Computed values

With ωB97M-V/SMD//B3LYP-D4, we obtain for the fourth transition state in the aqueous oxidation of the Al-P bond of AlCl2(H2O)-PH2 (a cluster model of AlP) by H2O2 (3 further explicit waters, etchant at 1 mol/L, multistep oxidation; at this point: P-O forms, Al-P breaks, O-O breaks and 2 H transfers) (remark: probably too high, as this functional overestimates saddles with a long O-O bond) a WBI of the Al–P bond to the leaving group of 0.21, a partial charge on the central Al from IAO population analysis of 1.13 e and an IAO partial charge of the leaving phosphorus atom of 0.37 e.